chalcopyrite CuBSe$_2$ (No. 122), Se antisite on the B site (Se$_\text{B}$), in the growth that favours it most | r²SCAN with HSE06 band edges | E$_{form}$ at the VBM (q = +2) 2.64 eV | E$_{form}$ at the VBM (q = +1) 2.04 eV | E$_{form}$ at the VBM (q = 0) 2.51 eV | E$_{form}$ at the VBM (q = -1) 3.61 eV | E$_{form}$ at the VBM (q = -2) 5.17 eV | E$_{form}$ at the VBM (q = -3) 7.29 eV